Q: What does DFT-PBEsol give for a neutral Rb self-interstitial in cubic Br6 Rb2 V1 (#225) (36-atom host supercell)?
A: The largest shift of a host atom is 1.450 Å.

Q: What does DFT-r2SCAN give for a neutral C interstitial in Sn2Ge5C (Pm) (32-atom cell)?
A: The largest shift of a host atom is 0.618 Å.

Q: What does DFT-r2SCAN give for the neutral C interstitial in cubic Co4 Ir1 Nb1 (#216) (24-atom host supercell)?
A: The largest shift of a host atom is 0.466 Å.

Q: What does DFT-r2SCAN give for a neutral Al self-interstitial in monoclinic ordered Ga$_{1.5}$Al$_{0.5}$NAs (#8) (32-atom host supercell)?
A: The largest shift of a host atom is 1.335 Å.

Task: estimate the DFT-r2SCAN result for the neutral Cu interstitial in trigonal ordered ZnS$_{0.25}$Se$_{0.75}$ (#156) (32-atom host supercell).
Answer: largest shift of a host atom 0.189 Å

Q: What does DFT-r2SCAN give for a neutral S interstitial in Zr3S (P1) (32-atom cell)?
A: The largest shift of a host atom is 0.886 Å.

Task: estimate the DFT-r2SCAN result for a neutral B self-interstitial in β-B$_3$Si (32-atom host supercell).
Answer: largest shift of a host atom 1.249 Å

Q: What does DFT-r2SCAN give for a neutral As self-interstitial in monoclinic As6 La1 Y5 (#12) (36-atom host supercell)?
A: The largest shift of a host atom is 0.569 Å.

Task: estimate the DFT-r2SCAN result for the neutral N interstitial in rhombohedral Ba1 Ge1 Rh1 Sr1 (#160) (28-atom host supercell).
Answer: largest shift of a host atom 0.463 Å

Task: estimate the rVV10 result for the neutral H interstitial in trigonal Hf1 S2 Sn1 Te2 (#164) (24-atom host supercell).
Answer: largest shift of a host atom 0.228 Å

Q: What does DFT-r2SCAN give for a neutral vanadium self-interstitial in hexagonal P3 V5 (#193) (32-atom host supercell) (remark: doubtful: the result may have an error that comes from the set-up or the analysis)?
A: The largest shift of a host atom is 1.694 Å.

Q: What does DFT-r2SCAN give for a neutral N interstitial in pyrite-type PdN2 (Pa-3) (48-atom cell)?
A: The largest shift of a host atom is 0.450 Å.